Calculated properties

When Be3N2 in P63/mmc is calculated with LDA (remark: without LO-TO splitting), the highest zone-center phonon is 1131 cm⁻¹.